Calculated properties

r²SCAN run on Sc₂Ni₂In (space group Immm) finished: net magnetization = 0.0 μB/atom
r2SCAN+rVV10 run on LiSr₂CuAs₂ (space group P6̄m2), (101̄3) surface finished: surface formation energy = 1.0 J m-2
HSE run on Al₄RhF₁₅ (space group R3̄) finished: calculated band gap = 4.5 eV
r2SCAN+rVV10 run on Cs₃VTe₄ (space group Pnma) finished: G = 5 GPa, Young's modulus E = 14 GPa